N on O's site near the interface of SiO2 on the polar faces of 4H-SiC, 0.9 Å into the amorphous SiO2 from interface 1, the Si face, (0001), of 4H-SiC against SiO2, at a site bonded to 2 Si by TASK (remark: one site in one model; the same calculation in HSE06 missed its lab check) → transition level above valence band of 4H-SiC (0/-1) 0.61 eV